Simulation summary

## Ge (Fd-3m) with Zn on 3.12% of the Ge sites (1.4×10²¹ cm⁻³), periodic array of neutral dopants, at the undoped r2SCAN lattice, no spin-orbit coupling, conduction band edge taken at L
LAK on r2SCAN geometries results
remark: not checked against measurements
ΔEC on doping, lowest sublevel of the split edge: 0.107 eV
fraction of conduction-band-edge spectral weight in the lowest of the split levels: 73 %
shift of the second-lowest split CBM level upon doping: 0.420 eV
spectral weight (split conduction band edge, 2nd-lowest level): 18 %